DFT results

| crystal | space group | theory | valence-band spin splitting Δv [meV] | spin-splitting parameter α of the valence band [eV Å] | CB spin splitting [meV] | CB spin-splitting coefficient α [eV Å] |
|---|---|---|---|---|---|---|
| triclinic C6H11ClNO2Rh | P-1, no. 2 | r2SCAN with spin–orbit coupling | 0.00 | 0.00 | 0.00 | 0.00 |